Compound, Symmetry, System, Functional, Electronic DOS in a window of about ±0.4 eV centered on the Fermi energy [states/eV per atom]
InGa2B3Sb6, P3m1, -, rev-vdW-DF2, 0.426
Mg3Si2GeSb6, P31m, -, PBEsol, 0.430
Pt2Hf2SSe7, P3m1, -, PBE+D3(BJ), 0.153
W3HfC2, P6_3/mmc, (0001)-plane biaxial strain: +2%, LDA, 0.776